Calculated properties

crystal; symmetry; case; method; remark; result
amorphous In-Ga-Zn oxide (In:Ga:Zn = 3:1:1); -; "In atom (bonded to 6 O; 3.47 Å from the defect) at an O vacancy (charge 0; the missing O was bonded to 1 In and 2 Ga; nearest metals In at 1.4 Å, Ga at 1.8 Å, Ga at 2.3 Å, In at 3.5 Å and In at 3.5 Å)"; r2SCAN meta-GGA; "such values missed their lab check, which had only other elements; a learned potential made the glass; it may ionize in a larger cell"; "nuclear quadrupole interaction constant C_Q(¹¹⁵In) 123 MHz; EFG tensor asymmetry 0.57"
cubic W; Im-3m, cubic; randomly distributed Pt_W substitutional defects, 12.0 per 100 lattice sites; r2SCAN on PBEsol geometries; -; N(E_F) 0.59 states/(eV atom)